Simulation summary

## Ti₂AlN (space group P6₃/mmc, no. 194), gallium interstitial defect
PBEsol on r2SCAN geometries results
remark: not checked against measurements
solution energy (against bulk Ga): 1.64 eV

## NiSi2 (space group Fm-3m), W on Si's site
RPBE on r2SCAN geometries results
remark: not checked against measurements
solution energy (against bulk W and bulk Si): 1.64 eV

## non-crystalline TiSi₂O₆, one Ne atom, most stable site in a single supercell, center 3.02 Å from the nearest unperturbed host atom, shortest guest–host distance d(Ne–O) = 3.02 Å
r2SCAN on r2SCAN+rVV10 geometries results
remark: not checked against measurements; a learned potential made the glass
solution energy (from the free gas, negative if bound): -0.07 eV

## single interstitial Ir atom in a-Zr₂Al₂O₇, total charge +2, EF halfway between the band edges, sample mean over cells with the metal at each cell's lowest-energy site
r2SCAN+rVV10 on r2SCAN geometries results
remark: not checked against measurements; a learned potential made the glass
solution energy (against bulk Ir): 3.47 eV
solution energy (against a free Ir atom): -4.11 eV

## Ni₃Al (space group Pm3̄m, no. 221), sulfur interstitial defect, lowest-energy site, S coordinated by 6 Ni, S from H₂S with H₂ released
RPBE on rescaled r2SCAN geometries results
remark: not checked against measurements; run without spin, though r2SCAN would give the crystal moments
solution energy (without zero-point energy): 1.46 eV
solution energy (with zero-point energy from r2SCAN): 1.42 eV

## an extra Ir atom in amorphous Si2N2O, charge +1, Fermi level at mid-gap, mean over cells' lowest sites
PBEsol on r2SCAN geometries results
remark: not checked against measurements; a learned potential made the glass; the guest binds to a flaw of the glass in some cells; this method may prefer other sites
solution energy (against bulk Ir): 3.81 eV
solution energy (against a free Ir atom): -4.56 eV

## single interstitial K atom in a-Ta₄N₅, starting positions at the largest voids, after relaxation, mean over sites
r2SCAN meta-GGA results
remark: not checked against measurements; a learned potential made the glass; an estimate, as the glass settled further at some sites
solution energy (against bulk K): 0.85 eV

## ScAl (space group Pm3̄m, no. 221), cadmium atom occupying an aluminum lattice site, Δμi ≤ 0 and vacancy E_f ≥ 0 as the only bounds on the rich limits, no limits from other compounds
PBEsol on r2SCAN geometries results
remark: not checked against measurements
solution energy (Sc-rich, Cd from bulk Cd): -0.63 eV
solution energy (Al-rich, Cd from bulk Cd): 0.31 eV

## Ti₂N (space group P4₂/mnm, no. 136), rhenium atom occupying a titanium lattice site
optB86b-vdW on r2SCAN geometries results
remark: not checked against measurements
solution energy (against bulk Re and bulk Ti): 1.74 eV

## an extra W atom in organosilicate glass (SiCOH) with one methyl group to three Si, charge 0, mean over cells' lowest sites
r2SCAN+rVV10 on r2SCAN geometries results
remark: not checked against measurements; the glass is a bond-switching model
solution energy (against bulk W): 5.30 eV
solution energy (against a free W atom): -3.06 eV

## Mo3Al (space group Pm-3n), Ge on Mo's site, rich limits set by the pure elements or spontaneous vacancies, ignoring other compounds
PBEsol on r2SCAN geometries results
remark: not checked against measurements
solution energy (Mo-rich, Ge from bulk Ge): 1.47 eV
solution energy (Al-rich, Ge from bulk Ge): 1.16 eV

## Pd₂Si (space group P6̄2m, no. 189), niobium atom occupying a palladium lattice site, most stable of the symmetry-inequivalent sites
r2SCAN meta-GGA results
remark: not checked against measurements
solution energy (against bulk Nb and bulk Pd): 0.85 eV

## added Ag atom in a-SiN:H (H content 20 at.%), charge state 0, averaged over the lowest-energy site in each cell
DD-PBE0 on r2SCAN geometries results
remark: not checked against measurements; the glass is a bond-switching model; the glass settled further in some cells
solution energy (against a free Ag atom): -0.15 eV

## NbAl₃ (space group I4/mmm, no. 139), potassium atom occupying an aluminum lattice site, most stable of the symmetry-inequivalent sites, chemical-potential limits from the pure elements or the onset of spontaneous vacancies, other compounds neglected
RPBE on r2SCAN geometries results
remark: not checked against measurements
solution energy (Nb-rich, K from bulk K): 4.91 eV
solution energy (Al-rich, K from bulk K): 5.47 eV

## NiSi (space group Pnma, no. 62), antimony atom occupying a nickel lattice site, Δμi ≤ 0 and vacancy E_f ≥ 0 as the only bounds on the rich limits, no limits from other compounds
PBEsol on r2SCAN geometries results
remark: not checked against measurements
solution energy (Ni-rich, Sb from bulk Sb): 4.95 eV
solution energy (Si-rich, Sb from bulk Sb): 3.77 eV

## TiSi₂ (space group Cmcm, no. 63), palladium atom occupying a silicon lattice site, most stable of the symmetry-inequivalent sites, chemical-potential limits from the pure elements or the onset of spontaneous vacancies, other compounds neglected
RPBE on r2SCAN geometries results
remark: not checked against measurements
solution energy (Ti-rich, Pd from bulk Pd): -1.37 eV
solution energy (Si-rich, Pd from bulk Pd): -0.68 eV